Relaxed structures from a DFT study of a Ga vacancy near the interface of pseudomorphic Al0.5Ga0.5N on GaN(0001)

They can include metastable forms and reference structures, such as a clean host or a free molecule. Learned potentials proposed many of the starting structures, and made any amorphous part.

A periodic cell (Al40Ga119N160, charge +1, net moment 2 μB), relaxed in r2SCAN:
319
Lattice="12.7344 0 0 0 11.0283 0 0 0 25.6158" pbc="T T T"
N 6.358 1.847 0.725
N 9.539 1.845 0.684
N 3.172 1.85 0.67
N 12.728 1.851 0.72
N 1.581 4.605 0.672
N 4.764 4.605 0.715
N 7.946 4.602 0.681
N 11.137 4.603 0.72
N 3.174 7.361 0.721
N 6.352 7.358 0.678
N 9.542 7.36 0.728
N 12.724 7.359 0.677
N 1.585 10.119 0.722
N 4.761 10.116 0.676
N 7.949 10.117 0.73
N 11.132 10.117 0.683
Ga 1.589 0.932 1.347
Ga 4.758 0.925 1.336
Ga 11.13 0.925 1.34
Ga 3.168 3.683 1.337
Ga 6.361 3.688 1.349
Ga 9.537 3.682 1.339
Ga 1.577 6.438 1.34
Ga 7.942 6.438 1.34
Ga 6.35 9.194 1.34
Ga 12.721 9.195 1.339
Ga 7.954 0.93 1.354
Ga 12.732 3.688 1.35
Ga 4.769 6.443 1.35
Ga 11.139 6.443 1.35
Ga 3.179 9.201 1.351
Ga 9.547 9.201 1.353
N 1.591 0.923 3.302
N 4.77 0.921 3.295
N 7.959 0.923 3.307
N 11.14 0.921 3.298
N 0 3.681 3.304
N 3.179 3.679 3.295
N 6.365 3.681 3.303
N 9.548 3.679 3.297
N 1.588 6.435 3.297
N 4.774 6.437 3.304
N 7.954 6.436 3.298
N 11.143 6.438 3.304
N 3.183 9.194 3.304
N 6.362 9.192 3.299
N 9.551 9.194 3.307
N 12.731 9.192 3.298
Ga 3.182 1.841 3.936
Ga 6.364 1.84 3.932
Ga 9.551 1.842 3.938
Ga 12.733 1.841 3.935
Ga 1.591 4.599 3.939
Ga 4.772 4.598 3.934
Ga 7.959 4.598 3.937
Ga 11.141 4.598 3.935
Ga -0.001 7.356 3.939
Ga 3.181 7.354 3.936
Ga 6.366 7.355 3.939
Ga 9.549 7.354 3.935
Ga 1.589 10.112 3.934
Ga 4.774 10.112 3.938
Ga 7.957 10.111 3.936
Ga 11.143 10.112 3.939
N 0.005 1.836 5.895
N 3.188 1.836 5.895
N 6.372 1.836 5.892
N 9.558 1.837 5.896
N 1.597 4.594 5.897
N 4.78 4.594 5.894
N 7.966 4.594 5.896
N 11.149 4.594 5.895
N 6.374 7.35 5.898
N 9.558 7.35 5.896
N 0.007 7.351 5.897
N 3.189 7.35 5.896
N 1.596 10.106 5.895
N 4.78 10.106 5.897
N 7.966 10.106 5.896
N 11.149 10.106 5.898
Ga 1.596 0.915 6.528
Ga 4.781 0.917 6.525
Ga 7.965 0.917 6.525
Ga 11.149 0.915 6.529
Ga 0.005 3.674 6.53
Ga 3.189 3.674 6.526
Ga 6.374 3.674 6.524
Ga 9.559 3.674 6.528
Ga 1.598 6.431 6.53
Ga 4.781 6.431 6.528
Ga 7.968 6.431 6.529
Ga 11.15 6.431 6.531
Ga 0.007 9.187 6.532
Ga 3.188 9.188 6.53
Ga 6.374 9.188 6.527
Ga 9.558 9.186 6.531
N 1.602 0.908 8.491
N 4.787 0.911 8.484
N 7.972 0.912 8.487
N 11.155 0.908 8.489
N 0.011 3.671 8.492
N 3.195 3.669 8.486
N 6.381 3.669 8.486
N 9.567 3.671 8.488
N 1.605 6.427 8.491
N 4.789 6.428 8.492
N 7.978 6.428 8.491
N 11.16 6.428 8.494
N 0.013 9.18 8.494
N 3.193 9.183 8.496
N 6.38 9.184 8.488
N 9.566 9.181 8.496
Ga 0.01 1.831 9.119
Ga 3.196 1.83 9.113
Ga 6.38 1.829 9.114
Ga 9.566 1.832 9.116
Ga 1.605 4.589 9.12
Ga 4.788 4.585 9.114
Ga 7.976 4.588 9.115
Ga 11.155 4.592 9.128
Ga 0.017 7.344 9.128
Ga 3.195 7.343 9.12
Ga 6.387 7.346 9.115
Ga 9.572 7.342 9.13
Ga 1.6 10.1 9.127
Ga 4.789 10.103 9.115
Ga 7.974 10.101 9.117
Ga 11.16 10.1 9.126
N 0.013 1.826 11.079
N 3.201 1.825 11.07
N 6.383 1.822 11.076
N 9.573 1.828 11.075
N 1.613 4.588 11.08
N 4.794 4.581 11.078
N 7.983 4.585 11.075
N 11.159 4.595 11.094
N 0.034 7.337 11.096
N 3.203 7.337 11.095
N 6.398 7.342 11.08
N 9.586 7.335 11.101
N 1.602 10.092 11.1
N 4.794 10.096 11.08
N 7.979 10.095 11.081
N 11.172 10.091 11.092
Ga 1.607 0.914 11.703
Ga 4.789 0.909 11.71
Ga 7.98 0.909 11.699
Ga 11.159 0.905 11.718
Ga 0.018 3.666 11.709
Ga 3.199 3.66 11.712
Ga 6.393 3.662 11.695
Ga 9.572 3.664 11.716
Ga 1.616 6.412 11.731
Ga 4.807 6.418 11.684
Ga 7.99 6.417 11.715
Ga 11.185 6.427 11.745
Ga 0.017 9.163 11.745
Ga 3.203 9.18 11.697
Ga 6.388 9.18 11.711
Ga 9.573 9.178 11.711
N 0.045 3.682 13.649
N 1.637 0.927 13.659
N 4.763 0.882 13.679
N 8.01 0.921 13.656
N 11.129 0.877 13.686
N 3.184 3.637 13.667
N 9.545 3.646 13.686
N 6.429 3.677 13.652
N 1.624 6.393 13.733
N 4.853 6.431 13.666
N 7.973 6.402 13.689
N 11.253 6.454 13.734
N 12.732 9.125 13.742
N 3.232 9.192 13.683
N 6.358 9.159 13.684
N 9.604 9.19 13.669
Ga 4.798 4.558 14.248
Ga 3.238 7.329 14.224
Al 6.416 7.344 14.248
Ga 0.011 1.834 14.277
Al 3.202 1.825 14.263
Ga 6.388 1.821 14.262
Al 9.569 1.822 14.259
Al 1.618 4.55 14.326
Al 7.986 4.578 14.259
Ga 11.172 4.575 14.288
Ga 9.599 7.34 14.288
Ga 1.601 10.113 14.267
Al 4.803 10.098 14.256
Ga 7.984 10.098 14.272
Al 11.16 10.089 14.271
Al 0.104 7.312 14.359
N 1.553 4.39 16.131
N 6.385 7.326 16.147
N 3.179 1.779 16.155
N 6.409 1.835 16.225
N 9.514 1.801 16.155
N 12.732 1.81 16.233
N 4.825 4.582 16.207
N 7.937 4.563 16.157
N 11.172 4.591 16.245
N 1.608 10.139 16.229
N 4.752 10.066 16.155
N 7.997 10.108 16.235
N 11.108 10.063 16.167
N 9.643 7.352 16.252
N 0.133 7.278 16.416
Ga 4.78 0.92 16.803
Al 7.968 0.906 16.798
Ga 11.121 0.903 16.808
Al 1.591 0.955 16.788
Al 6.39 3.649 16.79
Ga 9.549 3.649 16.805
Al 0.02 3.655 16.773
Ga 3.144 3.671 16.767
Al 4.939 6.338 16.785
Ga 8.007 6.406 16.805
Ga 6.374 9.178 16.806
Al 9.56 9.176 16.814
Al 3.165 9.324 16.817
Al 11.168 6.373 16.87
Ga 12.723 9.251 16.855
N 1.415 7.004 17.09
N 1.403 6.576 18.496
N 4.76 6.474 18.633
N 7.975 0.943 18.692
N 1.611 0.956 18.682
N 3.133 3.681 18.735
N 6.381 3.704 18.681
N 12.721 3.696 18.674
N 11.117 6.453 18.736
N 3.199 9.231 18.667
N 9.563 9.215 18.704
N 4.729 0.91 18.758
N 11.082 0.915 18.766
N 9.49 3.661 18.763
N 7.891 6.418 18.756
N 6.316 9.179 18.756
N 12.661 9.23 18.787
Al 1.539 4.612 19.185
Ga 6.361 1.849 19.336
Al 9.521 1.846 19.339
Al 3.16 1.858 19.319
Ga 12.718 1.853 19.329
Ga 4.755 4.595 19.316
Al 7.931 4.596 19.335
Ga 11.118 4.59 19.348
Ga 3.145 7.387 19.266
Al 6.337 7.366 19.325
Al 12.612 7.421 19.34
Ga 1.568 10.149 19.348
Al 4.766 10.125 19.333
Ga 7.948 10.125 19.342
Ga 9.507 7.367 19.357
Al 11.093 10.142 19.356
N 1.527 4.634 21.111
N 3.126 1.841 21.208
N 9.492 1.83 21.227
N 7.9 4.587 21.221
N 6.299 7.342 21.207
N 3.175 7.38 21.222
N 12.671 7.353 21.208
N 4.715 10.101 21.214
N 11.079 10.108 21.238
N 0.015 1.875 21.285
N 6.377 1.869 21.291
N 4.786 4.633 21.267
N 11.146 4.625 21.297
N 9.549 7.385 21.306
N 1.605 10.146 21.291
N 7.965 10.139 21.296
Ga 3.137 3.705 21.822
Al 12.727 3.707 21.832
Ga 1.553 6.446 21.848
Al 4.748 6.449 21.845
Al 1.579 0.945 21.863
Ga 4.742 0.933 21.861
Al 7.942 0.934 21.872
Ga 11.114 0.937 21.874
Al 6.348 3.692 21.863
Ga 9.517 3.681 21.873
Ga 7.918 6.437 21.871
Al 11.117 6.447 21.867
Al 3.165 9.205 21.852
Ga 6.334 9.197 21.866
Al 9.529 9.208 21.88
Ga 12.701 9.209 21.871
N 0.03 3.716 23.732
N 4.786 6.47 23.737
N 3.202 9.216 23.742
N 4.722 0.911 23.814
N 11.095 0.915 23.825
N 1.613 0.952 23.752
N 7.978 0.952 23.762
N 3.125 3.676 23.787
N 6.382 3.71 23.753
N 9.499 3.668 23.825
N 1.54 6.427 23.799
N 7.902 6.424 23.822
N 11.162 6.468 23.755
N 6.314 9.18 23.817
N 9.569 9.224 23.767
N 12.684 9.183 23.82
Al 9.532 1.848 24.405
Al 3.164 1.854 24.388
Ga 6.354 1.853 24.392
Ga 12.728 1.86 24.386
Al 1.574 4.608 24.392
Ga 4.758 4.612 24.379
Al 7.937 4.604 24.402
Ga 11.137 4.609 24.385
Ga 3.17 7.366 24.39
Al 6.342 7.361 24.398
Ga 9.537 7.366 24.396
Al 12.714 7.363 24.398
Ga 1.583 10.125 24.39
Al 4.754 10.118 24.395
Ga 7.945 10.124 24.398
Al 11.124 10.122 24.404

A periodic cell (Al40Ga119N160, charge +1), relaxed in r2SCAN:
319
Lattice="12.7344 0 0 0 11.0283 0 0 0 25.6158" pbc="T T T"
N 3.171 1.839 0.678
N 6.356 1.838 0.726
N 9.538 1.835 0.687
N 12.726 1.839 0.728
N 1.579 4.595 0.679
N 4.763 4.598 0.718
N 7.945 4.593 0.684
N 11.134 4.595 0.728
N 6.348 7.349 0.672
N 12.722 7.35 0.679
N 3.172 7.352 0.719
N 9.54 7.352 0.728
N 1.584 10.108 0.718
N 4.758 10.106 0.67
N 7.947 10.109 0.727
N 11.131 10.107 0.683
Ga 1.588 0.92 1.347
Ga 4.758 0.913 1.334
Ga 11.128 0.915 1.341
Ga 3.167 3.674 1.336
Ga 6.359 3.679 1.348
Ga 9.535 3.672 1.34
Ga 1.575 6.43 1.339
Ga 4.767 6.436 1.348
Ga 7.939 6.431 1.335
Ga 3.178 9.192 1.347
Ga 6.347 9.186 1.332
Ga 9.545 9.193 1.35
Ga 12.72 9.186 1.337
Ga 7.952 0.921 1.351
Ga 12.73 3.679 1.352
Ga 11.137 6.436 1.351
N 1.59 0.919 3.304
N 4.769 0.917 3.294
N 7.958 0.919 3.305
N 11.139 0.918 3.3
N 0 3.677 3.307
N 3.178 3.675 3.297
N 6.364 3.677 3.303
N 9.547 3.675 3.3
N 1.587 6.431 3.298
N 4.772 6.434 3.303
N 7.953 6.433 3.295
N 11.142 6.434 3.306
N 3.182 9.19 3.301
N 6.361 9.189 3.292
N 9.55 9.191 3.304
N 12.73 9.188 3.296
Ga 3.182 1.838 3.934
Ga 6.364 1.837 3.928
Ga 9.55 1.838 3.936
Ga 12.732 1.837 3.935
Ga 1.59 4.595 3.938
Ga 4.771 4.594 3.931
Ga 7.957 4.596 3.933
Ga 11.14 4.594 3.934
Ga -0.001 7.352 3.937
Ga 3.179 7.352 3.932
Ga 6.365 7.353 3.932
Ga 9.547 7.352 3.93
Ga 1.588 10.108 3.93
Ga 4.774 10.108 3.932
Ga 7.955 10.107 3.93
Ga 11.141 10.109 3.935
N 0.004 1.839 5.898
N 3.188 1.839 5.896
N 6.373 1.837 5.888
N 9.557 1.837 5.895
N 1.597 4.595 5.9
N 4.778 4.594 5.893
N 7.966 4.596 5.892
N 11.149 4.594 5.897
N 0.007 7.352 5.898
N 3.187 7.352 5.894
N 6.374 7.352 5.89
N 9.557 7.353 5.891
N 1.596 10.109 5.89
N 4.781 10.108 5.89
N 7.966 10.108 5.891
N 11.149 10.108 5.894
Ga 1.596 0.916 6.523
Ga 4.783 0.918 6.519
Ga 7.965 0.917 6.522
Ga 11.148 0.916 6.526
Ga 0.006 3.676 6.531
Ga 3.188 3.676 6.527
Ga 6.375 3.674 6.517
Ga 9.557 3.674 6.523
Ga 1.598 6.433 6.528
Ga 4.783 6.435 6.517
Ga 7.967 6.434 6.522
Ga 11.147 6.434 6.523
Ga 0.006 9.192 6.524
Ga 3.188 9.193 6.521
Ga 6.374 9.19 6.521
Ga 9.557 9.19 6.526
N 1.601 0.914 8.488
N 4.79 0.919 8.478
N 7.974 0.917 8.485
N 11.156 0.914 8.488
N 0.014 3.678 8.505
N 3.193 3.677 8.497
N 6.383 3.674 8.479
N 9.565 3.673 8.484
N 1.606 6.432 8.497
N 4.793 6.436 8.478
N 7.977 6.434 8.481
N 11.155 6.434 8.486
N 0.012 9.191 8.485
N 3.194 9.196 8.483
N 6.383 9.191 8.479
N 9.568 9.19 8.491
Ga 0.01 1.83 9.114
Ga 3.198 1.828 9.102
Ga 6.382 1.836 9.11
Ga 9.566 1.835 9.115
Ga 1.607 4.598 9.124
Ga 4.798 4.599 9.099
Ga 7.975 4.597 9.107
Ga 11.147 4.6 9.113
Ga 0.009 7.358 9.11
Ga 3.205 7.359 9.103
Ga 6.388 7.355 9.109
Ga 9.565 7.353 9.122
Ga 1.6 10.105 9.124
Ga 4.793 10.109 9.109
Ga 7.974 10.107 9.117
Ga 11.16 10.106 9.126
N 0.013 1.83 11.083
N 3.204 1.823 11.066
N 6.387 1.836 11.072
N 9.578 1.833 11.077
N 1.616 4.601 11.137
N 4.807 4.599 11.063
N 7.984 4.599 11.065
N 11.149 4.603 11.083
N 0.018 7.359 11.071
N 3.217 7.365 11.062
N 6.398 7.355 11.065
N 9.579 7.35 11.087
N 1.599 10.104 11.091
N 4.803 10.111 11.066
N 7.982 10.105 11.079
N 11.173 10.104 11.094
Ga 1.608 0.914 11.711
Ga 4.803 0.911 11.707
Ga 7.981 0.915 11.701
Ga 11.159 0.908 11.73
Ga 3.245 3.651 11.65
Ga 6.4 3.675 11.691
Ga 9.558 3.669 11.708
Ga 12.717 3.661 11.665
Ga 4.806 6.443 11.698
Ga 7.983 6.434 11.713
Ga 11.171 6.443 11.726
Ga 1.623 6.491 11.675
Ga 3.211 9.202 11.709
Ga 6.389 9.188 11.712
Ga 9.574 9.19 11.716
Ga 0.018 9.177 11.751
N 6.426 3.693 13.646
N 4.844 6.452 13.639
N 3.238 9.225 13.648
N 1.637 0.947 13.67
N 4.766 0.912 13.675
N 8.014 0.934 13.657
N 11.152 0.894 13.707
N 9.538 3.647 13.675
N 0.043 3.709 13.669
N 3.196 3.653 13.667
N 1.622 6.431 13.668
N 7.968 6.416 13.679
N 11.23 6.455 13.691
N 0.007 9.119 13.745
N 6.361 9.175 13.679
N 9.617 9.209 13.672
Al 1.637 4.615 13.818
Al 3.206 1.833 14.247
Ga 4.822 4.617 14.243
Ga 6.395 1.84 14.267
Al 9.574 1.826 14.264
Ga 0.027 1.856 14.303
Al 7.983 4.598 14.254
Ga 11.131 4.603 14.272
Al 0.086 7.285 14.347
Al 6.401 7.355 14.261
Ga 9.588 7.355 14.29
Ga 1.623 10.106 14.286
Al 4.799 10.114 14.259
Ga 7.986 10.106 14.278
Al 11.184 10.09 14.29
Ga 3.243 7.374 14.355
N 4.78 10.145 16.149
N 9.538 1.798 16.16
N 3.16 1.853 16.15
N 6.424 1.872 16.229
N 4.84 4.627 16.204
N 7.938 4.582 16.15
N 11.091 4.612 16.215
N 6.399 7.332 16.151
N 9.622 7.372 16.245
N 3.386 7.482 16.208
N 8.017 10.124 16.234
N 11.18 10.063 16.187
N 1.636 10.166 16.24
N 0.068 1.996 16.259
N 0.071 7.147 16.316
Ga 4.815 0.914 16.807
Al 7.978 0.909 16.8
Ga 11.169 0.925 16.812
Al 1.591 0.964 16.811
Ga 9.511 3.643 16.809
Al 6.414 3.686 16.795
Ga 7.98 6.438 16.808
Al 4.79 6.486 16.765
Ga 0.081 9.139 16.849
Al 3.221 9.202 16.766
Ga 6.372 9.182 16.788
Al 9.582 9.191 16.811
Ga 3.409 3.594 16.872
Al 12.615 3.844 16.913
Al 11.133 6.391 16.867
N 0.711 5.956 17.136
N 1.294 6.324 18.49
N 1.608 0.947 18.697
N 7.978 0.94 18.692
N 3.119 3.674 18.743
N 6.379 3.698 18.685
N 12.715 3.675 18.743
N 4.791 6.444 18.664
N 11.076 6.446 18.739
N 3.195 9.231 18.667
N 6.317 9.175 18.749
N 9.566 9.213 18.702
N 4.726 0.914 18.759
N 11.097 0.897 18.763
N 9.489 3.648 18.767
N 7.891 6.412 18.765
N 12.685 9.166 18.782
Ga 3.118 7.34 19.122
Al 3.157 1.821 19.345
Ga 6.364 1.845 19.341
Al 9.527 1.829 19.341
Al 1.524 4.576 19.312
Ga 4.784 4.627 19.343
Al 7.93 4.595 19.34
Al 12.62 7.35 19.327
Al 6.33 7.356 19.322
Ga 1.588 10.113 19.335
Al 4.753 10.103 19.321
Ga 7.945 10.115 19.335
Al 11.115 10.106 19.338
Ga 12.718 1.821 19.355
Ga 11.088 4.605 19.384
Ga 9.492 7.368 19.362
N 3.126 1.824 21.221
N 9.496 1.814 21.229
N 1.532 4.585 21.189
N 7.898 4.573 21.227
N 6.298 7.333 21.211
N 12.669 7.324 21.207
N 3.15 7.35 21.166
N 4.715 10.088 21.209
N 11.084 10.088 21.227
N 0.011 1.855 21.304
N 6.378 1.856 21.294
N 4.782 4.609 21.283
N 11.142 4.609 21.32
N 9.545 7.374 21.314
N 1.598 10.131 21.287
N 7.966 10.128 21.293
Ga 1.557 6.434 21.849
Al 4.73 6.445 21.821
Al 3.158 9.173 21.819
Al 1.576 0.919 21.872
Ga 4.746 0.909 21.864
Al 7.942 0.919 21.871
Ga 11.112 0.911 21.877
Ga 3.149 3.676 21.861
Al 6.349 3.677 21.871
Ga 9.509 3.664 21.883
Al 12.716 3.679 21.867
Ga 7.912 6.428 21.873
Al 11.113 6.437 21.876
Ga 6.333 9.185 21.859
Al 9.529 9.196 21.875
Ga 12.704 9.184 21.86
N 4.779 6.459 23.724
N 3.2 9.197 23.724
N 1.613 0.937 23.76
N 4.721 0.897 23.817
N 7.976 0.94 23.762
N 11.092 0.899 23.829
N 0.022 3.698 23.756
N 3.127 3.658 23.812
N 6.381 3.698 23.759
N 9.495 3.654 23.832
N 1.537 6.412 23.804
N 7.899 6.412 23.825
N 11.158 6.455 23.763
N 6.313 9.17 23.814
N 9.568 9.214 23.765
N 12.682 9.167 23.815
Al 3.164 1.836 24.398
Ga 6.353 1.84 24.393
Al 9.53 1.834 24.408
Ga 12.725 1.84 24.395
Al 1.571 4.595 24.399
Ga 4.758 4.605 24.382
Al 7.935 4.593 24.405
Ga 11.131 4.598 24.395
Al 6.336 7.349 24.389
Al 12.713 7.35 24.398
Ga 3.167 7.354 24.385
Ga 9.533 7.356 24.394
Ga 1.585 10.105 24.381
Al 4.75 10.101 24.386
Ga 7.943 10.112 24.394
Al 11.124 10.106 24.403

A periodic cell (Al40Ga119N160, charge -3), relaxed in r2SCAN:
319
Lattice="12.7344 0 0 0 11.0283 0 0 0 25.6158" pbc="T T T"
N -0.001 1.838 0.725
N 3.18 1.836 0.68
N 6.367 1.839 0.726
N 9.546 1.837 0.681
N 1.587 4.596 0.662
N 4.776 4.596 0.725
N 7.954 4.594 0.682
N 11.14 4.596 0.726
N 3.182 7.353 0.706
N 6.364 7.352 0.681
N 9.549 7.354 0.727
N 12.731 7.351 0.662
N 1.591 10.111 0.723
N 4.773 10.109 0.679
N 7.958 10.111 0.726
N 11.136 10.109 0.681
Ga 1.595 0.921 1.338
Ga 4.767 0.916 1.327
Ga 7.961 0.922 1.342
Ga 11.136 0.916 1.328
Ga 0.006 3.682 1.331
Ga 3.173 3.676 1.317
Ga 6.368 3.68 1.341
Ga 9.544 3.674 1.329
Ga 1.585 6.431 1.31
Ga 4.773 6.439 1.33
Ga 7.951 6.431 1.328
Ga 11.149 6.438 1.331
Ga 3.185 9.188 1.329
Ga 6.359 9.188 1.328
Ga 9.553 9.194 1.341
Ga 12.728 9.183 1.317
N 1.591 0.92 3.297
N 4.771 0.918 3.291
N 7.958 0.92 3.3
N 11.138 0.918 3.291
N 0 3.678 3.293
N 3.179 3.676 3.284
N 6.367 3.677 3.299
N 9.546 3.675 3.292
N 1.588 6.433 3.28
N 4.774 6.435 3.293
N 7.954 6.432 3.292
N 11.143 6.435 3.293
N 3.184 9.191 3.292
N 6.363 9.19 3.291
N 9.55 9.192 3.3
N 12.73 9.189 3.284
Ga 3.182 1.84 3.927
Ga 6.364 1.838 3.928
Ga 9.55 1.839 3.932
Ga 12.732 1.839 3.924
Ga 1.591 4.598 3.924
Ga 4.771 4.596 3.923
Ga 7.957 4.596 3.931
Ga 11.141 4.596 3.923
Ga 0 7.353 3.924
Ga 3.179 7.352 3.92
Ga 6.364 7.353 3.929
Ga 9.549 7.352 3.925
Ga 1.589 10.108 3.921
Ga 4.772 10.109 3.929
Ga 7.956 10.109 3.929
Ga 11.143 10.109 3.929
N 3.183 1.839 5.882
N 6.365 1.838 5.884
N 9.549 1.838 5.886
N 12.732 1.839 5.88
N 1.59 4.596 5.879
N 4.773 4.596 5.88
N 7.957 4.596 5.885
N 11.14 4.595 5.88
N 3.181 7.353 5.877
N 6.365 7.353 5.884
N 9.548 7.353 5.882
N 12.733 7.353 5.879
N 1.59 10.109 5.878
N 4.774 10.11 5.883
N 7.956 10.11 5.885
N 11.141 10.11 5.883
Ga 1.589 0.919 6.523
Ga 4.773 0.919 6.527
Ga 7.956 0.919 6.53
Ga 11.142 0.92 6.526
Ga 3.181 3.677 6.524
Ga 6.364 3.676 6.526
Ga 9.549 3.677 6.525
Ga 12.733 3.677 6.523
Ga 1.59 6.434 6.522
Ga 4.772 6.434 6.524
Ga 7.957 6.434 6.526
Ga 11.141 6.434 6.524
Ga -0.001 9.191 6.524
Ga 3.181 9.19 6.524
Ga 6.365 9.191 6.528
Ga 9.549 9.191 6.527
N 1.59 0.92 8.471
N 4.774 0.919 8.474
N 7.957 0.918 8.481
N 11.14 0.92 8.473
N 3.182 3.677 8.47
N 6.365 3.676 8.476
N 9.547 3.675 8.473
N 12.733 3.676 8.472
N 1.59 6.435 8.467
N 4.773 6.435 8.473
N 7.957 6.434 8.474
N 11.14 6.435 8.472
N 3.182 9.191 8.473
N 6.366 9.191 8.475
N 9.548 9.191 8.476
N 12.733 9.192 8.471
Ga 3.181 1.84 9.124
Ga 6.363 1.838 9.129
Ga 9.551 1.839 9.127
Ga 12.733 1.838 9.126
Ga 1.591 4.599 9.124
Ga 4.772 4.596 9.124
Ga 7.958 4.596 9.125
Ga 11.14 4.595 9.121
Ga 0.002 7.353 9.125
Ga 3.179 7.352 9.129
Ga 6.365 7.353 9.126
Ga 9.548 7.352 9.127
Ga 1.589 10.111 9.126
Ga 4.773 10.11 9.127
Ga 7.956 10.107 9.132
Ga 11.143 10.11 9.126
N 3.184 1.84 11.063
N 6.363 1.837 11.075
N 9.552 1.839 11.07
N 12.73 1.836 11.068
N 1.593 4.599 11.059
N 4.774 4.595 11.063
N 7.96 4.597 11.068
N 11.136 4.593 11.06
N 0.003 7.355 11.06
N 3.179 7.352 11.066
N 6.368 7.354 11.066
N 9.546 7.352 11.069
N 1.589 10.114 11.065
N 4.777 10.111 11.067
N 7.955 10.106 11.079
N 11.142 10.112 11.065
Ga 1.592 0.923 11.727
Ga 4.767 0.918 11.735
Ga 7.959 0.919 11.722
Ga 11.143 0.917 11.737
Ga 0.001 3.681 11.717
Ga 3.179 3.68 11.732
Ga 6.364 3.681 11.721
Ga 9.55 3.677 11.732
Ga 4.769 6.435 11.728
Ga 7.956 6.434 11.735
Ga 11.147 6.433 11.717
Ga 0.001 9.189 11.734
Ga 3.179 9.189 11.729
Ga 6.36 9.187 11.736
Ga 9.555 9.188 11.726
Ga 1.59 6.434 11.755
N 0.019 3.697 13.639
N 4.809 6.446 13.648
N 11.169 6.443 13.639
N 3.209 9.22 13.65
N 4.743 0.904 13.684
N 7.99 0.933 13.664
N 11.109 0.901 13.686
N 1.622 0.952 13.664
N 3.164 3.661 13.664
N 6.402 3.693 13.66
N 9.515 3.655 13.683
N 1.557 6.416 13.683
N 7.929 6.415 13.684
N 6.333 9.17 13.689
N 9.585 9.204 13.666
N 12.709 9.186 13.666
Ga 6.364 1.84 14.294
Al 9.553 1.837 14.281
Ga 0.004 1.86 14.311
Al 3.179 1.856 14.296
Al 1.588 4.604 14.335
Ga 4.767 4.605 14.297
Al 7.958 4.596 14.28
Ga 11.154 4.603 14.296
Al 6.354 7.343 14.29
Ga 9.57 7.343 14.311
Al 0.005 7.351 14.336
Ga 1.594 10.111 14.3
Al 4.761 10.105 14.291
Ga 7.961 10.102 14.299
Al 11.154 10.102 14.297
Ga 3.162 7.345 14.382
N 1.551 4.37 16.113
N 12.522 7.435 16.113
N 3.176 1.8 16.179
N 9.506 1.826 16.17
N 6.409 1.865 16.246
N 4.817 4.611 16.243
N 7.926 4.571 16.17
N 11.162 4.608 16.244
N 6.372 7.321 16.174
N 3.396 7.481 16.212
N 1.624 10.142 16.245
N 4.769 10.13 16.175
N 7.988 10.126 16.25
N 11.087 10.117 16.177
N 12.732 1.83 16.258
N 9.549 7.357 16.257
Al 1.597 0.93 16.803
Ga 4.772 0.924 16.815
Al 7.963 0.922 16.808
Ga 11.125 0.908 16.815
Al 0.035 3.695 16.803
Ga 3.133 3.711 16.803
Al 6.366 3.687 16.808
Ga 9.549 3.679 16.811
Ga 7.952 6.425 16.818
Al 4.757 6.457 16.798
Al 11.182 6.456 16.803
Ga 0.006 9.136 16.801
Al 3.195 9.175 16.797
Ga 6.345 9.171 16.802
Al 9.565 9.182 16.804
N 1.625 0.946 18.709
N 7.993 0.939 18.708
N 0.024 3.689 18.715
N 6.405 3.697 18.709
N 4.827 6.45 18.707
N 11.166 6.451 18.715
N 3.224 9.232 18.707
N 9.583 9.208 18.709
N 4.752 0.905 18.786
N 11.099 0.902 18.786
N 3.161 3.653 18.783
N 9.514 3.657 18.781
N 7.926 6.41 18.788
N 6.336 9.17 18.776
N 12.698 9.186 18.782
N 1.559 6.416 19.085
Ga 0.005 1.848 19.328
Al 3.179 1.843 19.328
Ga 6.372 1.847 19.334
Al 9.545 1.838 19.336
Al 1.589 4.62 19.313
Ga 4.769 4.608 19.325
Al 7.954 4.593 19.337
Ga 11.16 4.606 19.329
Al 0.02 7.342 19.313
Ga 3.159 7.343 19.264
Al 6.357 7.345 19.332
Ga 9.563 7.349 19.332
Ga 1.598 10.108 19.321
Al 4.767 10.106 19.331
Ga 7.965 10.108 19.328
Al 11.143 10.105 19.329
N 3.152 1.807 21.236
N 9.508 1.821 21.238
N 7.921 4.574 21.239
N 6.337 7.333 21.237
N 4.747 10.095 21.236
N 11.094 10.095 21.236
N 0.022 1.844 21.309
N 6.4 1.859 21.309
N 1.553 4.516 21.257
N 4.808 4.613 21.309
N 11.169 4.612 21.312
N 3.252 7.394 21.316
N 9.568 7.371 21.311
N 12.645 7.361 21.257
N 1.621 10.128 21.307
N 7.987 10.13 21.305
Ga 1.582 6.429 21.691
Al 1.593 0.918 21.855
Ga 4.766 0.913 21.854
Al 7.96 0.922 21.861
Ga 11.129 0.912 21.855
Al 0.002 3.669 21.862
Ga 3.172 3.665 21.854
Al 6.366 3.682 21.861
Ga 9.542 3.674 21.858
Al 4.773 6.442 21.854
Ga 7.946 6.43 21.857
Al 11.137 6.44 21.863
Al 3.19 9.188 21.852
Ga 6.355 9.184 21.854
Al 9.551 9.192 21.859
Ga 12.719 9.188 21.853
N 1.626 0.943 23.764
N 4.741 0.899 23.83
N 7.992 0.939 23.766
N 11.102 0.899 23.83
N 0.024 3.692 23.77
N 3.154 3.652 23.832
N 6.403 3.696 23.766
N 9.51 3.654 23.831
N 1.553 6.413 23.777
N 7.921 6.412 23.832
N 11.166 6.45 23.77
N 4.816 6.451 23.766
N 3.218 9.22 23.765
N 6.331 9.17 23.829
N 9.583 9.211 23.766
N 12.696 9.179 23.831
Ga 3.17 7.347 24.339
Ga 0.002 1.84 24.378
Al 3.179 1.838 24.388
Ga 6.369 1.841 24.38
Al 9.546 1.837 24.391
Al 1.587 4.608 24.355
Ga 4.777 4.599 24.376
Al 7.954 4.594 24.391
Ga 11.143 4.597 24.379
Al 0.007 7.345 24.355
Al 6.36 7.349 24.389
Ga 9.552 7.354 24.381
Ga 1.595 10.113 24.374
Al 4.769 10.107 24.388
Ga 7.96 10.11 24.38
Al 11.138 10.108 24.389
